{"compound": "ScNi2Pd", "space_group": "P4/mmm, no. 123", "method": "r²SCAN", "3d-projected electron count per Sc site in the occupied bands": 2.0, "Sc 3d-band center vs. EF (occupied states) [eV]": -2.53, "3d-projected electron count per Ni site in the occupied bands": 8.9, "Ni 3d-band center vs. EF (occupied states) [eV]": -1.61, "4d-projected electron count per Pd site in the occupied bands": 9.3, "Pd 4d-band center vs. EF (occupied states) [eV]": -3.63}